First-principles data

When the gas-phase ligand exchange TaH3(CH3O)2 + AlH3 → TaH4(CH3O) + AlH2(CH3O) is calculated with ωB97X-D3(BJ), the Ta-H distance (new bond in the first product) is 1.75 Å, the Ta-H Mayer bond order (new bond in the first product) is 0.97, the Hirshfeld charge on the Ta in the first product is 0.60 e, the Al-O distance (new bond in the second product) is 1.69 Å, the Al-O Mayer bond order (new bond in the second product) is 1.17 and the Hirshfeld charge on the Al in the second product is 0.56 e.
We ran harmonic transition-state theory on rev-vdW-DF2 on the reaction RhCl(CO)2* → Rh(CO)2* + Cl* on Si-terminated MnP-type RhSi(011) (axes b < a < c) precovered with 7.6 Cl per nm² (1.58 nm² cell) (remark: this method missed its lab check on clean surfaces' barriers; the layer rearranges into a higher form than its reference, and a lower one may exist; any barrier to entering the layer is left out; may be too fast, as any rise to the separated fragments isn't counted) and found that its log10 of the reaction probability per collision from the gas (300 °C, if the layer doesn't block it) is 0.0.
We ran rev-vdW-DF2 on CH$_3$CH$_2$O on Ru(0001) precovered with C6H10 (2,3-dimethylbutadiene) at 1.3 per nm² (1.59 nm² cell, dmbd: 2,3-dimethylbutadiene) (remark: this method missed its lab check on clean surfaces; the clean surface's cell may differ in width) and found that its change in adsorption energy from the clean surface (positive if weaker) is 0.13 eV.
We ran B3LYP-D4/C-PCM on the third transition state in the aqueous cleavage of the Si-B bond of SiH2(OH)-BH3⁻ (a cluster model of boron-doped silicon) by F⁻ with NH4⁺ (3 further explicit waters, etchant at 1 mol/L, its parts already together, direct path with no adduct; at this point: Si-F forms and Si-B breaks) and found that its Si-B distance (bond to the leaving group) is 2.568 Å, its magnitude of the imaginary frequency is 88 cm-1, its Si-F distance (forming bond) is 2.588 Å and its angle between the forming bond and the bond to the leaving group is 148 degrees.
We ran rev-vdW-DF2//r2SCAN+rVV10 on the reaction O-SiH3* + H2O2 → O-SiH2(OH)* + H2O (oxidant's insertion; following O-H* + SiH3(NiPr2) → O-SiH3* + HNiPr2; the grafted Si is bonded to one O of the surface) on α-cristobalite SiO$_2$(101) with 4.9 Q3 silanols (single Si-OH) per nm² (1.63 nm² cell) (remark: not checked against measurements) and found that its activation barrier (from the adsorbed state) is 0.55 eV.
When the reaction Ni* + HCOOH(g) → Ni(HCOO)* + 0.5 H2(g) at the added Ni atom (originally bonded to 3 Ni) on Ni(111) with a single adatom (1.30 nm² cell) is calculated with r2SCAN+rVV10 (remark: not checked against measurements), the reaction energy of the ligand's uptake is -1.72 eV.
When one Ne atom in glassy Sc$_2$O$_3$ (at one cell's bottleneck, in a ring of 4 Sc and 4 O atoms, centred 1.92 Å from the nearest atom of the undisturbed glass, closest contact Ne to O 2.16 Å) is calculated with rev-vdW-DF2 on r2SCAN+rVV10 geometries (remark: not checked against measurements; a learned potential made the glass), the barrier to permeation (highest point of the easiest path through the glass, relative to the free gas) is 2.32 eV and the barrier to diffusion (highest point of the easiest path through the glass, relative to the lowest site) is 1.38 eV.
We ran LAK with a full core hole on r2SCAN geometries on an O atom (of a hydroxyl; neighbours Ga at 1.91 Å (which has 5 O), In at 2.22 Å (5 O), Ga at 2.30 Å (5 O); H at 1.022 Å; 1.02 Å from the defect) at interstitial H (charge +1; as a hydroxyl; nearest metals Ga at 2.3 Å, In at 2.5 Å, In at 2.5 Å, Ga at 2.6 Å and Ga at 2.8 Å) in amorphous phase of In-Ga-Zn-O with 1:4:1 cation stoichiometry (1 eV broadening, energy scale calibrated to ZnO's measured peak) (remark: not checked against measurements; a learned potential made the glass) and found that its peak cross-section of the O K-edge absorption (1st of 2 peaks) is 0.77 Mb and its peak cross-section of the O K-edge absorption (2nd of 2 peaks) is 1.86 Mb.